Formula  Space group  Method  Result
Ag3UI2F6  C2/m  r2SCAN+U  energy of formation -2.2 eV per atom
HoCu3Mn4O12  Im-3  r2SCAN+U  bulk modulus 222 GPa
YCuSn  P6_3mc  r²SCAN  reflectance (450 nm) 47 %; reflectance (550 nm) 57 %; reflectance (633 nm) 60 %; reflectance (650 nm) 59 %
NiCu3  P2/m  r²SCAN  reflectance (450 nm) 60 %; reflectance (550 nm) 66 %; reflectance (633 nm) 68 %; reflectance (650 nm) 68 %
CaMgAg4Zn2  R-3m  r²SCAN  unscreened plasma energy of free electrons 7.06 eV; least unscreened plasma energy over polarisations 6.23 eV; lowest plasmon 8.23 eV; plasmonic quality −ε1/ε2 at 633 nm 3.1; sunlight absorbed by an opaque piece 18 %; daylight through a 10 nm film 46 %
Hf2FeRh  P4/mmm  r²SCAN  states at Fermi level with spin-orbit coupling 0.52 per eV per atom; cohesive energy with spin-orbit coupling 6.02 eV/atom
MgCoGa  Pmmm  r²SCAN  states at the Fermi level 0.019 per eV per atom
Sr3LaIr8  R3m  r²SCAN  states at the Fermi level 0.72 per eV per atom
Sc6GeC2S3  C2/m  r²SCAN  states at the Fermi level 0.12 per eV per atom
Ir4Si5  P-4c2  r²SCAN  mean Bader basin volume (Ir) 20.6 Å³; mean Bader basin volume (Si) 10.3 Å³
RbBr2F  P4/mmm  r2SCAN+rVV10  volume 29 Å³ per atom
K2PdAt4  P4/mmm  r2SCAN+rVV10 shifted to the HSE06 gap  refractive index at long wavelengths 2.17; electronic permittivity 4.71; refractive index at 589 nm 2.53; birefringence at long wavelengths 0.478; birefringence at 589 nm 0.901; onset of direct absorption at 1 per μm 2.29 eV